## Al3PdLa3Si2 [P-62m]
DFT-PBEsol results
density of states within about 0.2 eV of the Fermi level: 0.508 states/eV per atom
shear modulus (Hill average): 44.47 GPa
Young's modulus (Hill average): 112.9 GPa
elastic constant C11: 113.3 GPa
elastic constant C12: 59.87 GPa
elastic constant C13: 60.28 GPa

## Ti2CAs [R-3m]
DFT (LDA) results
density of states within about 0.2 eV of the Fermi level: 0.768 states/eV per atom
mean Fermi velocity: 2.990 10⁵ m/s
energy relative to the P63/mmc structure: 99.81 meV/atom
Drude plasma energy (mean over directions): 3.980 eV
Drude plasma energy (in the basal plane): 4.715 eV
resistivity times mean free path, ρλ (mean over directions): 11.52 10⁻¹⁶ Ω m²

## V4Hf [C2/m], in the HfNb4 lattice
rev-vdW-DF2 results
density of states within about 0.2 eV of the Fermi level: 1.888 states/eV per atom

## AuCd-type PtNb
DFT-HSE06 results
density of states within about 0.2 eV of the Fermi level: 0.626 states/eV per atom
mean Fermi velocity: 4.957 10⁵ m/s

## ScLuLa6O2 [Fm-3m], +0.5% (001) biaxial strain
DFT-PBEsol results
density of states within about 0.2 eV of the Fermi level: 0.855 states/eV per atom
energy relative to the unstrained cell: 0.430 meV/atom
mean in-plane stress, positive in tension: 0.525 GPa

## ordered ScSi0.5Ge0.5 [Amm2], under +1.12% shear between [010] and [001]
PBEsol+SOC results
density of states within about 0.2 eV of the Fermi level: 0.518 states/eV per atom
mean Fermi velocity: 4.331 10⁵ m/s

## TiHf2Ga [P4/mmm]
r2SCAN-L results
density of states within about 0.2 eV of the Fermi level: 0.890 states/eV per atom

## NiPdGeSi [Pmn21]
SCAN results
remark: doubtful
density of states within about 0.2 eV of the Fermi level: 0.254 states/eV per atom

## orthorhombic platinum monogermanide
HSE12s results
density of states within about 0.2 eV of the Fermi level: 0.191 states/eV per atom

## NiScGe [P63mc]
DFT-r2SCAN results
density of states within about 0.2 eV of the Fermi level: 0.613 states/eV per atom
Drude plasma energy (mean over directions): 4.386 eV
Drude plasma energy (in the basal plane): 4.184 eV
Drude plasma energy (along c): 4.765 eV
resistivity times mean free path, ρλ (mean over directions): 10.84 10⁻¹⁶ Ω m²
resistivity times mean free path, ρλ (in the basal plane): 13.04 10⁻¹⁶ Ω m²

## rock-salt scandium monosulfide [Fm-3m], -1.5% strain applied along the [001] axis
optB86b-vdW results
density of states within about 0.2 eV of the Fermi level: 0.520 states/eV per atom
mean Fermi velocity: 7.315 10⁵ m/s
energy relative to the unstrained cell: 3.644 meV/atom
uniaxial stress, positive in tension: -4.366 GPa

## Sn7C [Pmm2], +0.75% uniaxial strain along [001]
DFT-HSE06 results
density of states within about 0.2 eV of the Fermi level: 0.093 states/eV per atom
energy relative to the unstrained cell: 0.314 meV/atom
uniaxial stress, positive in tension: 0.455 GPa

## B2 rhodium aluminide, -2% strain applied along the [110] axis
v2-sregTM results
density of states within about 0.2 eV of the Fermi level: 0.291 states/eV per atom
mean Fermi velocity: 5.363 10⁵ m/s

## V2HfS6 [P-31m]
DFT-r2SCAN results
density of states within about 0.2 eV of the Fermi level: 0.529 states/eV per atom
spin polarisation near the Fermi level: 97.63 %
largest spin moment on one atom: 1.144 μB

## infinite-layer CuSrO2 [P4/mmm]
DFT-PBEsol results
density of states within about 0.2 eV of the Fermi level: 0.182 states/eV per atom
mean Fermi velocity: 6.612 10⁵ m/s
shear modulus (Hill average): 71.94 GPa
Young's modulus (Hill average): 180.6 GPa
elastic constant C11: 272.5 GPa
elastic constant C12: 123.9 GPa

## 2H-vanadium diselenide [P63/mmc]
rVV10 results
density of states within about 0.2 eV of the Fermi level: 0.292 states/eV per atom
spin polarisation near the Fermi level: -46.42 %
largest spin moment on one atom: 0.937 μB